First-principles data

## β-Ga2O3 film (C2/m phase, (100) orientation, free-standing, 6 cation layers), 12.2 × 3.0 × 5.8 Å cell setting, 2×1 lateral supercell, uptake of 2 H2O per 35 Å² of each surface
one-shot HSE06 on r2SCAN+rVV10 orbitals and geometries results
remark: this method missed its lab check; sensitive to the arrangement of H; the k-mesh can miss a band edge
bulk-referenced IP of the surface with the higher vacuum energy: 7.27 eV
depth of the bulk valence band maximum below the lower of the two surface vacuum levels: 6.86 eV

## free-standing HfO2 slab (parent phase: tetragonal P42/nmc, orientation: (100), cation layers: 8), orientation given for a 3.6 × 3.6 × 5.2 Å bulk cell, each surface carrying 3 adsorbed NH3 per 37 Å²
r2SCAN+rVV10 results
remark: the same calculation in HSE06 missed its lab check; some molecules are loosely bound and turn easily; sensitive to the arrangement of H; the k-mesh can miss a band edge
bulk-referenced IP of the surface with the higher vacuum energy: 5.46 eV
depth of the bulk valence band maximum below the lower of the two surface vacuum levels: 5.40 eV